{"formula": "Cu", "sg": "Fm-3m", "case": "Ti-P pair (Ti on Cu's site and P on Cu's site), 108-site supercell, 2.52 Å apart, on lattice sites 2.53 Å apart, sharing 4 host neighbours", "xc": "RPBE on rescaled r²SCAN geometries", "remark": "the same calculation in r2SCAN missed its lab check on indium's pairs in Cu and Ag", "binding energy (positive for attraction) [eV]": 0.320}